LAK run on Sn₃Si₂ in R-3m, neutral V_Sn (site 3 of 3), 30-atom simulation cell finished: density of states within about 0.4 eV of the Fermi level = 0.193 states/eV per atom
PBEsol run on K2PtCl6-type WRb₂Cl₆ (remark: doubtful) finished: density of states within about 0.4 eV of the Fermi level = 0.752 states/eV per atom